| compound | space group | case | method | remark | result | expt. |
|---|---|---|---|---|---|---|
| MgZnTe$_2$(001) slab | Pnma, no. 62 | 11.5 Å film | HSE06 | - | mean distance to the nearest neighbour 2.673 Å; distance between the film's outermost nuclei 9.531 Å; shortest distance between two atoms 2.628 Å | - |
| Li$_3$UO$_4$(100) slab | I4/mmm, no. 139 | 4.4 Å film | TASK | - | largest spin moment on one atom 1.172 μB | - |
| LuScTaNbO$_8$ | P2, no. 3 | - | PBEsol | doubtful | electron effective mass 2.25 m_e | - |
| Rh$_3$Sn(100) slab | I4/mmm, no. 139 | 4.0 Å film | SevenNet-l3i5 (machine-learned potential) | - | surface energy 1.47 J/m2 | - |
| CsRbCaCl$_4$ | I4mm, no. 107 | - | PET-MAD-S 1.6 (machine-learned potential) | - | formation energy -2.51 eV/atom | - |
| LaPdZnGe$_2$ | I$\bar{4}$m2, no. 119 | - | r2SCAN | - | calculated band gap 0.00 eV | - |
| Co$_2$Al$_5$ | P6$_3$/mmc, no. 194 | - | LDA | doubtful: it includes the strain energy of another functional's geometry | formation energy -0.52 eV/atom | formation enthalpy -70 kcal/mol, or -0.434 eV/atom (hexagonal) |
| LiMgPdSn | F$\bar{4}$3m, no. 216 | - | r2SCAN | - | formation energy -0.61 eV/atom | - |